DFT results

Ti4Mn3Cu in Pmmm, #47 / r2SCAN / unscreened plasma energy of free electrons: 4.44 eV / least unscreened plasma energy over polarisations: 3.82 eV / lowest plasmon: 15.32 eV / plasmonic quality −ε1/ε2 at 633 nm: 0.01 / sunlight absorbed by an opaque piece: 42 % / daylight through a 10 nm film: 33 %
RbUPuO6 in C2/m, #12 / r2SCAN / electron density of states mass: 13 m_e / effective density of conduction states at 300 K: 1.2e+21 per cm³ / distance to the next conduction band of its spin: 0.00 eV / distance to the conduction bottom of the other spin: 0.32 eV / hole mass: 5.7 m_e / hole density of states mass: 4.9 m_e
SrRu4Sn6 in I-42m, #121 / r2SCAN (remark: metallic, and in good metals electrons carry most of the heat) / bulk over shear modulus: 2.02 / longitudinal sound speed: 4.82 km/s / transverse sound speed: 2.63 km/s / mean sound speed: 2.94 km/s / Debye temperature: 314 K / minimum lattice thermal conductivity: 0.72 W/(m K)
Y3Te2S in P-3m1, #164 / r2SCAN+rVV10 / plasma frequency: 3.89 eV / rms Fermi velocity: 4.67 ×10⁵ m/s / resistivity times mean free path: 16.3 ×10⁻¹⁶ Ω m² / lowest plasma frequency: 3.52 eV / highest plasma frequency: 4.06 eV / resistivity times mean free path along best axis: 15.1 ×10⁻¹⁶ Ω m²
InAlF6 in R-3 / r2SCAN shifted to the HSE06 gap / refractive index at long wavelengths: 1.43 / electronic permittivity: 2.03 / refractive index at 589 nm: 1.43 / birefringence at long wavelengths: 0.000 / birefringence at 589 nm: 0.000 / Abbe number: 100
VRu3Ir in P21/m, #11, 193Ir Mössbauer resonance / r2SCAN / isomer shift against Ir metal (Ir): 1.31 mm/s
Zr2RhZn in P4/mmm / r2SCAN / mean Bader basin volume (Zr): 14.9 Å³ / mean Bader basin volume (Rh): 23.8 Å³ / mean Bader basin volume (Zn): 18.5 Å³
Pd6Zn5As in Immm, #71 / r2SCAN / interband ε2 (0.5 eV): 118 / interband ε2 (0.75 eV): 81 / interband ε2 (1 eV): 44 / interband ε2 (1.25 eV): 26 / interband ε2 (1.5 eV): 17 / interband ε2 (2 eV): 8.9
PdPt14Ge in Cmmm / r2SCAN / absorption of a small sphere in water (400 to 700 nm): 14 μm²/μm³ / absorption of a small sphere in water (700 to 1350 nm): 2.0 μm²/μm³
SrCaPt8B2 in P6/mmm / r2SCAN / mean Bader basin volume (Sr): 17.4 Å³ / mean Bader basin volume (Ca): 12.4 Å³ / mean Bader basin volume (Pt): 19.4 Å³ / mean Bader basin volume (B): 6.1 Å³
technetium trichloride in R-3m, #166 / HSE06 / theoretical band gap: 1.69 eV
LiYbPd2Sn4 in Amm2, #38 / r2SCAN / absorption of a small sphere in water (400 to 700 nm): 16 μm²/μm³ / absorption of a small sphere in water (700 to 1350 nm): 6.8 μm²/μm³
V2W3 in P-1, #2 / r2SCAN / interband ε2 (3 eV): 20 / interband ε2 (5 eV): 22
K3Bi3US8 in R-3m / r2SCAN+rVV10 / theoretical least direct gap: 1.08 eV / theoretical band gap with spin-orbit coupling: 0.46 eV
Sc2Zr3Zn2 in R3m, #160 / r2SCAN / states at the Fermi level per eV per atom of its element (Sc 3d): 0.41 / states at the Fermi level per eV per atom of its element (Zr 4d): 0.32 / states at the Fermi level per eV per atom of its element (Zn 3d): 0.007
CsAg2MoCl8 in P-1, #2 / r2SCAN+U+rVV10 / plasma frequency: 0.80 eV / rms Fermi velocity: 1.77 ×10⁵ m/s / resistivity times mean free path: 150 ×10⁻¹⁶ Ω m² / lowest plasma frequency: 0.30 eV / highest plasma frequency: 1.21 eV / resistivity times mean free path along best axis: 69.6 ×10⁻¹⁶ Ω m²
ScPd7Sb2 in I4/mmm / r2SCAN / unscreened plasma energy of free electrons: 4.13 eV / least unscreened plasma energy over polarisations: 4.00 eV / plasmonic quality −ε1/ε2 at 633 nm: 0.08 / sunlight absorbed by an opaque piece: 41 % / daylight through a 10 nm film: 18 % / width of hyperbolic range: 0.00 eV
Sr2Cu4Ga3Sn in P-4m2, #115 / r2SCAN / theoretical band gap: 0.00 eV
Zr5Fe4Zn in P4/mmm, #123 / r2SCAN / bulk modulus: 120 GPa
Ca5Au6Zn in Immm, #71 / r2SCAN / states at the Fermi level per eV per atom of its element (Ca 3d): 0.53 / states at the Fermi level per eV per atom of its element (Au 5d): 0.043 / states at the Fermi level per eV per atom of its element (Zn 3d): 0.006
La5Pb3Se in P63/mcm, #193 / r2SCAN / net moment: 0.11 μB/atom
AmMo2O7F in P2/c, #13 / r2SCAN / theoretical least direct gap: 0.63 eV / theoretical band gap with spin-orbit coupling: 0.60 eV
MgAg3Au2 in Cmmm / r2SCAN / shear modulus: 31.1 GPa / Young's modulus: 85.1 GPa / Poisson ratio: 0.37 / density: 11.8 g/cm³ / hydrostatic bulk modulus: 108 GPa / universal anisotropy index: 1.1
Sr2Rh4CuSb3 in P-4m2 / r2SCAN / energy of formation: -0.67 eV/atom